DFT results

formula; system; method; remark; result
Si-terminated C49-TiSi2(021) slab (cell edges a < c < b) with adsorbed O2; -; detailed balance with unit sticking on r2SCAN+rVV10//rev-vdW-DF2; "the same calculation in rev-vdW-DF2 missed its lab check on binding energies; some starts fell apart, so it may be short-lived"; "common logarithm of the desorption rate coefficient k_des in s⁻¹ at 200 °C -12.2; common logarithm of the desorption rate coefficient k_des in s⁻¹ at 300 °C -7.3; common logarithm of the desorption rate coefficient k_des in s⁻¹ at 400 °C -3.8"
tetragonal (P42/nmc) ZrO2 with Ge on 6.25% of the cation sites; clamped to the polar phase's (111) plane at +2% biaxial strain, in its own lowest orientation, one quasi-random Zr30Ge2O64 cell; r2SCAN+rVV10; the tetragonal cell is distorted, and is tetragonal only on average; "average Z*_Born(Ge) 3.90 e; average Z*_Born(Zr) 5.38 e; average Z*_Born(O) -2.64 e"
an isolated pair of neutral F and Rh atoms; lowest electronic state found; scalar-relativistic r2SCAN; -; "HOMO level at 0.2 Å separation -5.47 eV; HOMO level at 0.25 Å separation -3.86 eV; HOMO level at 0.3 Å separation -4.23 eV; HOMO level at 0.35 Å separation -4.48 eV; HOMO level at 0.4 Å separation -4.51 eV; HOMO level at 0.45 Å separation -4.35 eV"
SiMe3Cl adsorbed on bare TiN(111), ending in Ti; adsorbed as the whole molecule, 1.08 per square nanometre; vdW-DF2; "the same calculation in r2SCAN+rVV10 missed its lab check; at best metastable, as a reacted form is lower in r2SCAN+rVV10"; ΔE_ads (negative means binding) -0.60 eV
gaseous ReI; name: rhenium monoiodide; r2SCAN-D4//ωB97X-D3(BJ); "not checked against measurements; probably a little low, as the bonds to iodine come out too short"; vertical electron detachment energy of the anion 1.68 eV
bare Ru(0001) surface relative to amorphous SiO2 with 4.1 OH nm⁻²; "initial uptake of bis(ethylcyclopentadienyl)ruthenium after the inhibitor acetic acid (100 Pa; a full layer wherever it stays), 10 Pa precursor partial pressure"; transition-state theory on r2SCAN+rVV10 (no better than guessing on published processes); "this method missed its lab check on sticking probabilities; first steps on ideal surfaces, not a film's selectivity; one patch of a glass that a learned potential made; the slab has a lower form; this approach missed its lab check on selectivity; uptake on Ru(0001) is rough"; "orders of magnitude by which uptake on Ru(0001) is faster than on SiO2 at 150 °C -6.6; orders of magnitude by which uptake on Ru(0001) is faster than on SiO2 at 250 °C -5.0"
In single atom + V_Se(top) in free-standing 1T-HfSe2 monolayer; -; rev-vdW-DF2 on r2SCAN+rVV10 geometries; "not checked against measurements; assumes that the spin changes freely"; "crossing barrier from the upper face to the lower face, with the landed adatom as initial state 2.80 eV; E_b(bottom→top) through the sheet, referenced to the landing site 2.67 eV"
OH-terminated amorphous SiO2 (4.1 OH nm⁻²); reaction O-H* + PCl3 → O-PCl2* + HCl, 1.45 nm² surface unit cell; HSE06-D3(BJ)//r2SCAN+rVV10; "r2SCAN+rVV10 missed its lab check on barriers; one patch of a glass that a learned potential made; the slab has a lower form"; "energy barrier with respect to the adsorbed state 1.64 eV; apparent activation energy relative to the separated reactants 0.89 eV"
reactant complex of the gas-phase protolysis Cu(Me-amd) + HI → CuI + HMe-amd; "singlet; HMe-amd: N,N'-dimethylacetamidine, Me-amd: N,N'-dimethylacetamidinate"; ωB97X-D3(BJ); -; "entropy relative to the separated reactants at 298 K and 1 bar -143.5 J/(mol K); Cu···H separation in the additional bonding contact between the reactants 1.52 Å; MBO of the extra Cu–H bond between the two reactants 0.48; Hirshfeld charge of the first reactant fragment 0.08 e"
amorphous hydrogenated silicon carbonitride (a-SiCN:H) containing 39 at.% hydrogen (Si36N22C28H54 model); reaction Si-C + H2O → Si-OH + H-C of one molecule with one Si-C bond, unreacted molecule next to one representative bond, d(Si–C) = 1.89 Å, attacked Si bound to 3 N + 1 C, leaving C to 2 H + 2 Si, angles to the bond at C = 107°, 110°, 115°; r2SCAN+rVV10; the glass is a bond-switching model; "internuclear distance r between the attacked silicon and the leaving carbon 1.89 Å; distance between the attacked Si and the O of the molecule 5.64 Å; distance between the O of the molecule and the transferred H 0.97 Å; C(leaving)–H(transferred) distance 5.91 Å"
the gas-phase oxidative addition Pt(CH3)2 + CH3OH → PtH(CH3O)(CH3)2; -; ωB97X-D3(BJ); -; "Δ‡S at 298 K and 1 bar (singlet PES, referenced to separated reactants) -158.6 J/(mol K); change in zero-point energy on going from the free reactants to the singlet transition state -5.0 kJ/mol"
clean In2O3(111) (bixbyite, space group Ia-3); Cl atom (bonded to 2 In of the surface) of the adsorbed product of the step HfCl4 → HfCl3* + Cl*, θ = 0.56 nm⁻²; r2SCAN+rVV10; the product may have lower forms; "shortest Cl–In bond length to the surface 2.57 Å; longest Cl–In bond length to the surface 2.82 Å; vertical position with respect to the top non-H surface atom prior to adsorption 0.9 Å"